First-principles data

Within r²SCAN+D3(BJ), monoclinic C<sub>6</sub>H<sub>6</sub>IP (space group P2<sub>1</sub>/m) is found to have a hole effective mass (harmonic mean over directions) of 2.951 m_e.
Pb2ZnF6 (space group I4/mmm) was studied in v2-sregTM, where its hole effective mass (harmonic mean over directions) equals 1.181 m_e.
tetragonal K<sub>5</sub>AgO<sub>2</sub>Se (space group P4/mmm) (ε_[001] = +2%, uniaxial) was studied in r²SCAN+rVV10 (remark: doubtful), where its hole effective mass (harmonic mean over directions) equals 2.323 m_e.
rhombohedral magnesium cyanamide (MgCN<sub>2</sub>) (space group R-3m) was studied in DFT (r2SCAN), where its hole effective mass (harmonic mean over directions) equals 1.169 m_e.
Within vdW-DF2, tetragonal Ba<sub>2</sub>Al<sub>2</sub>O<sub>5</sub> (space group P4/mmm) (pressurized to 10 GPa) (remark: doubtful) is found to have a hole effective mass (harmonic mean over directions) of 1.093 m_e.
Within DFT (r2SCAN), Ba2Lu2O5 (space group Ima2) (-0.75% biaxial strain in the (100) plane) (remark: doubtful) is found to have a hole effective mass (harmonic mean over directions) of 0.891 m_e.
Within DFT-PBEsol, monoclinic CsAgS<sub>3</sub> (space group C2/c) ((001) in-plane biaxial strain of +1%) is found to have a hole effective mass (harmonic mean over directions) of 1.369 m_e, an E<sub>strain</sub> of 0.336 meV/atom and a mean biaxial stress (tension positive) of 0.241 GPa.
Within r²SCAN+D3(BJ), orthorhombic ZrGeSeTe<sub>3</sub> (space group Cmc2<sub>1</sub>) is found to have a hole effective mass (harmonic mean over directions) of 0.508 m_e.
Within rev-vdW-DF2, monoclinic Al<sub>2</sub>SeS (space group Cm) is found to have a hole effective mass (harmonic mean over directions) of 0.470 m_e, a shear modulus (VRH average) of 14.53 GPa, an E<sub>VRH</sub> of 36.09 GPa and an isotropic Poisson ratio (VRH) of 0.242.
Within hybrid DFT (HSE06), Cs2CdZnF6 (space group Fm-3m) (remark: doubtful) is found to have a hole effective mass (harmonic mean over directions) of 1.067 m_e.
orthorhombic PbCa<sub>3</sub>S<sub>4</sub> (space group Cmmm) was studied in DFT (r2SCAN), where its hole effective mass (harmonic mean over directions) equals 0.695 m_e.
Li2CuAsS4 (space group I-42m) was studied in WC, where its hole effective mass (harmonic mean over directions) equals 0.983 m_e.